First-principles data

When a Zn atom (bonded to 4 O; 2.20 Å from the defect) at an O vacancy (charge +2; the missing O was bonded to 4 Zn; nearest metals Zn at 2.2 Å, Zn at 2.6 Å, Zn at 2.8 Å, Ga at 3.1 Å and Zn at 3.3 Å) in amorphous Ga-Zn oxide (Ga:Zn = 1:2) is calculated with r2SCAN meta-GGA (remark: not checked against measurements; a learned potential made the glass; includes a lasting rearrangement of the glass; without the cell's charged background, about 0.2 eV higher per unit of positive charge; with the core hole its sign may differ), the initial-state zinc 1s core-electron binding energy minus its mean value in the film without defects is 0.41 eV and the initial-state Zn 1s core-level binding energy shift relative to the same atom in the defect-free structure is 0.31 eV.
When a Zn atom (bonded to 3 O; to 4 O without the defect; 1.83 Å from the defect) at an O vacancy (charge 0; the missing O was bonded to 1 Ga and 3 Zn; nearest metals Zn at 1.4 Å, Zn at 1.8 Å, Zn at 1.9 Å, Ga at 3.0 Å and Zn at 3.4 Å) in amorphous Ga-Zn-O with Ga:Zn = 1:5 is calculated with r2SCAN meta-GGA (remark: not checked against measurements; a learned potential made the glass; includes a lasting rearrangement of the glass; with the core hole its sign may differ), the initial-state zinc 1s core-electron binding energy minus its mean value in the film without defects is 0.41 eV and the initial-state Zn 1s core-level binding energy shift relative to the same atom in the defect-free structure is 0.64 eV.
We ran r2SCAN meta-GGA on a Zn atom (bonded to 4 O; 3.89 Å from the defect) at interstitial H (charge +1; as a hydroxyl; nearest metals Ga at 2.4 Å, Zn at 2.7 Å, Ga at 2.8 Å, Zn at 2.8 Å and Ga at 3.4 Å) in amorphous Ga-Zn oxide (Ga:Zn = 1:1) (remark: not checked against measurements; a learned potential made the glass; without the cell's charged background, about 0.2 eV higher per unit of positive charge; with the core hole its sign may differ) and found that its initial-state zinc 1s core-electron binding energy minus its mean value in the film without defects is 0.52 eV and its initial-state Zn 1s core-level binding energy shift relative to the same atom in the defect-free structure is 0.22 eV.
We ran r2SCAN meta-GGA on a Zn atom (bonded to 4 O; 2.75 Å from the defect) at interstitial H (charge -1; as a hydroxyl; nearest metals Zn at 2.5 Å, Zn at 2.5 Å, Zn at 2.6 Å, Zn at 2.7 Å and In at 2.9 Å) in amorphous In-Zn-O with In:Zn = 1:5 (remark: not checked against measurements; a learned potential made the glass; it may ionize in a larger cell; metals trap two of the electrons, and in HSE06 such forms are almost never as stable as charge +1; includes a lasting rearrangement of the glass; without the cell's charged background, about 0.2 eV higher per unit of positive charge; with the core hole its sign may differ) and found that its initial-state zinc 1s core-electron binding energy minus its mean value in the film without defects is -0.18 eV and its initial-state Zn 1s core-level binding energy shift relative to the same atom in the defect-free structure is 0.04 eV.
When a Zn atom (bonded to 4 O; 3.56 Å from the defect) at interstitial H (charge -1; as a hydroxyl; nearest metals Zn at 2.5 Å, Zn at 2.6 Å, In at 2.8 Å, Ga at 3.0 Å and In at 3.2 Å) in amorphous In-Ga-Zn-O (In:Ga:Zn = 2:1:3) is calculated with r2SCAN meta-GGA (remark: not checked against measurements; a learned potential made the glass; it may ionize in a larger cell; metals trap two of the electrons, and in HSE06 such forms are almost never as stable as charge +1; includes a lasting rearrangement of the glass; without the cell's charged background, about 0.2 eV higher per unit of positive charge; with the core hole its sign may differ), the initial-state zinc 1s core-electron binding energy minus its mean value in the film without defects is -0.25 eV and the initial-state Zn 1s core-level binding energy shift relative to the same atom in the defect-free structure is -0.06 eV.
When a Zn atom (bonded to 4 O; 3.07 Å from the defect) at an O vacancy holding one H (charge -1; as H on metal; the missing O was bonded to 1 In, 1 Ga and 2 Zn; nearest metals Zn at 1.6 Å, Zn at 1.8 Å, Ga at 2.2 Å, In at 2.3 Å and Zn at 2.6 Å) in amorphous In-Ga-Zn oxide (In:Ga:Zn = 1:3:6) is calculated with r2SCAN meta-GGA (remark: not checked against measurements; a learned potential made the glass; it may ionize in a larger cell; metals trap two of the electrons, and in HSE06 such forms are almost never as stable as charge +1; without the cell's charged background, about 0.2 eV higher per unit of positive charge; with the core hole its sign may differ), the initial-state zinc 1s core-electron binding energy minus its mean value in the film without defects is -0.29 eV and the initial-state Zn 1s core-level binding energy shift relative to the same atom in the defect-free structure is -0.02 eV.
We ran r2SCAN meta-GGA on a Zn atom (bonded to 4 O; 2.91 Å from the defect) at interstitial H (charge +1; as a hydroxyl; nearest metals Zn at 2.3 Å, Zn at 2.5 Å, In at 2.6 Å, In at 2.9 Å and Zn at 2.9 Å) in amorphous In-Zn-O with In:Zn = 1:3 (remark: not checked against measurements; a learned potential made the glass; includes a lasting rearrangement of the glass; without the cell's charged background, about 0.2 eV higher per unit of positive charge; with the core hole its sign may differ) and found that its initial-state zinc 1s core-electron binding energy minus its mean value in the film without defects is 0.17 eV and its initial-state Zn 1s core-level binding energy shift relative to the same atom in the defect-free structure is 0.25 eV.